Computed values

HfZrTiSe6 (space group Cm) by HSE06+D3 => energy of mixing ΔE_mix (reference states: Zr2TiSe6 and Hf2TiSe6, both in space group C2/m) 0.327 meV/atom